DFT results

crystal  symmetry  system  functional  remark  result
tetragonal Al2Ru  I4/mmm  (001) plane strained biaxially by +1%, remaining dimensions unchanged  DFT-PBEsol  -  average nearest-neighbor distance 2.606 angstrom; d_min(Ru–first shell) 2.606 angstrom; longest center-to-vertex distance in the Ru coordination polyhedron 3.158 angstrom
tetragonal GeHf2O8Si  I-4  (001) plane strained biaxially by +1.6%, remaining dimensions unchanged  DFT-PBEsol  -  average nearest-neighbor distance 1.804 angstrom; d_min(Ge–first shell) 1.789 angstrom; longest center-to-vertex distance in the Ge coordination polyhedron 1.789 angstrom
tetragonal CrMoO6Sr2  P4/mmm  (001) plane strained biaxially by +2%, remaining dimensions unchanged  DFT (LDA)  not the ground state  average nearest-neighbor distance 2.077 angstrom; d_min(Mo–first shell) 1.920 angstrom; longest center-to-vertex distance in the Mo coordination polyhedron 1.973 angstrom
rhombohedral AsI3  R-3  ε = +1.6% along [1-100], all other strain components zero  r2SCAN+D3(BJ)  -  average nearest-neighbor distance 2.662 angstrom
orthorhombic As2Cd2ScTa  F222  -  DFT-PBEsol  -  average nearest-neighbor distance 2.776 angstrom; unit-cell parameter a 5.280 angstrom; lattice parameter b 8.980 angstrom; c 9.320 angstrom; ⟨d⟩ from the Cd site to its 10 NNs 2.928 angstrom
O2Ti  -  2D sheet  DFT-PBE  -  average nearest-neighbor distance 1.980 angstrom; out-of-plane distance between the outermost atoms 1.933 angstrom; unit-cell parameter a 2.993 angstrom; ⟨d⟩ from the O site to its 3 NNs 1.980 angstrom
monoclinic CuFeO7Ta2  C2  using the CuFeV2O7 cell parameters  DFT-PBEsol  -  average nearest-neighbor distance 1.865 angstrom; ⟨d⟩ from the Ta site to its 4 NNs 1.892 angstrom
orthorhombic FeGe2  Fmmm  +1.5% [100]/[001] shear strain  DFT-PBEsol  -  average nearest-neighbor distance 2.485 angstrom; d_min(Ge–first shell) 2.503 angstrom; longest center-to-vertex distance in the Ge coordination polyhedron 3.118 angstrom
tetragonal BrCsGeI2  P4/mmm  using the CsGeClI2 cell parameters  DFT-PBEsol  -  average nearest-neighbor distance 3.006 angstrom; ⟨d⟩ from the Br site to its 2 NNs 2.588 angstrom
cubic BiNaNbO6Sr  F-43m  using the NaBaNbBiO6 cell parameters  DFT-r2SCAN  -  average nearest-neighbor distance 2.200 angstrom; ⟨d⟩ from the Sr site to its 12 NNs 2.961 angstrom
orthorhombic AsIn2Sb  C222  ε = -1.5% along [100], all other strain components zero  DFT-PBE  -  average nearest-neighbor distance 2.915 angstrom; d_min(In–first shell) 2.871 angstrom; longest center-to-vertex distance in the In coordination polyhedron 3.137 angstrom
trigonal Hf2Se8SnV  P-3m1  +1.5% [11-20]/[1-100] shear strain  PBE+D3(BJ)  -  average nearest-neighbor distance 2.633 angstrom; d_min(Hf–first shell) 2.654 angstrom; longest center-to-vertex distance in the Hf coordination polyhedron 2.667 angstrom
TiSiC2  P3m1  on the lattice of ZrSiC2  DFT-PBEsol  -  average nearest-neighbor distance 2.012 angstrom; ⟨d⟩ from the Ti site to its 4 NNs 2.088 angstrom
trigonal As3Ga6NP2  P3m1  using the Al6NP2As3 cell parameters  DFT-PBEsol  -  average nearest-neighbor distance 2.289 angstrom; average distance from the Ga site to its first coordination shell 2.340 angstrom
rhombohedral Pd3PtSi4  R3  using the PtNi3Si4 cell parameters  DFT-r2SCAN  -  average nearest-neighbor distance 2.401 angstrom; ⟨d⟩ from the Pd site to its 13 NNs 2.631 angstrom
orthorhombic N3NbTa2  Pmc21  (100) plane strained biaxially by +1.5%, remaining dimensions unchanged  DFT-PBE  -  average nearest-neighbor distance 2.107 angstrom; d_min(N–first shell) 2.054 angstrom; longest center-to-vertex distance in the N coordination polyhedron 2.210 angstrom
KLaTi2O6  Amm2  +2% uniaxial strain along [001], other dimensions held  DFT-PBE  -  average nearest-neighbor distance 2.056 angstrom; d_min(Ti–first shell) 1.876 angstrom; longest center-to-vertex distance in the Ti coordination polyhedron 2.150 angstrom
tetragonal Cu2GeSe4Zn  I-42m  using the Cu2ZnGeS4 cell parameters  DFT-PBEsol  -  average nearest-neighbor distance 2.261 angstrom; ⟨d⟩ from the Se site to its 4 NNs 2.279 angstrom
rhombohedral Mg6O7Zn  R-3m  ε = +1.6% along [0001], all other strain components zero  DFT-PBE  -  average nearest-neighbor distance 2.137 angstrom; d_min(Mg–first shell) 2.122 angstrom; longest center-to-vertex distance in the Mg coordination polyhedron 2.140 angstrom
rutile F2Fe  -  under biaxial strain of -1% in the (001) plane  DFT-r2SCAN  doubtful  average nearest-neighbor distance 1.965 angstrom
orthorhombic CNNbW  Pmm2  +0.75% [001]/[010] shear strain  DFT-PBE  -  average nearest-neighbor distance 2.197 angstrom; d_min(Nb–first shell) 2.244 angstrom; longest center-to-vertex distance in the Nb coordination polyhedron 2.260 angstrom
hexagonal AsCrNi  P-62m  +2.25% [11-20]/[1-100] shear strain  DFT-PBEsol  -  average nearest-neighbor distance 2.368 angstrom; d_min(Ni–first shell) 2.299 angstrom; longest center-to-vertex distance in the Ni coordination polyhedron 2.836 angstrom
orthorhombic FeSb  Cmcm  (001) plane strained biaxially by -2.4%, remaining dimensions unchanged  DFT-PBEsol  -  average nearest-neighbor distance 2.519 angstrom; d_min(Fe–first shell) 2.489 angstrom; longest center-to-vertex distance in the Fe coordination polyhedron 2.550 angstrom
hexagonal SSeW  P63mc  using the ReSSe cell parameters  PBE+D3(BJ)  -  average nearest-neighbor distance 2.437 angstrom; ⟨d⟩ from the W site to its 6 NNs 2.457 angstrom
monoclinic Al4AsP2Sb  Cm  using the Ga4P2AsSb cell parameters  DFT-PBEsol  -  average nearest-neighbor distance 2.407 angstrom; ⟨d⟩ from the Al site to its 4 NNs 2.456 angstrom
cubic Sb7V3  Im-3m  using the Mo3Sb7 cell parameters  DFT-r2SCAN  -  average nearest-neighbor distance 2.801 angstrom; ⟨d⟩ from the V site to its 9 NNs 2.820 angstrom
trigonal InN2Sc  P3m1  using the YScN2 cell parameters  DFT-PBEsol  -  average nearest-neighbor distance 2.317 angstrom; ⟨d⟩ from the In site to its 6 NNs 2.369 angstrom
monoclinic Mg2O6SiSn  Cm  using the Mg2SiGeO6 cell parameters  DFT-PBE  -  average nearest-neighbor distance 1.849 angstrom; average distance from the Sn site to its first coordination shell 1.883 angstrom
GaInSe2  -  2D sheet, ε = +3.2% along the shortest lattice translation, zero transverse strain  DFT-PBE  -  average nearest-neighbor distance 2.595 angstrom; out-of-plane distance between the outermost atoms 5.065 angstrom; d_min(Se–first shell) 2.542 angstrom; longest center-to-vertex distance in the Se coordination polyhedron 2.660 angstrom
CsPbI3  Pm-3m  on the lattice of CsPbBr3  DFT-PBE  -  average nearest-neighbor distance 3.252 angstrom; ⟨d⟩ from the I site to its 2 NNs 3.003 angstrom
monoclinic BiSbSe4Tl2  C2/m  (010) plane strained biaxially by +2%, remaining dimensions unchanged  DFT-PBEsol  -  average nearest-neighbor distance 2.996 angstrom; d_min(Se–first shell) 2.905 angstrom; longest center-to-vertex distance in the Se coordination polyhedron 3.280 angstrom
cubic perovskite Br3CsPb  -  +5.4% [110]/[001] shear strain  DFT-PBEsol  -  average nearest-neighbor distance 3.161 angstrom; d_min(Pb–first shell) 2.934 angstrom; longest center-to-vertex distance in the Pb coordination polyhedron 2.934 angstrom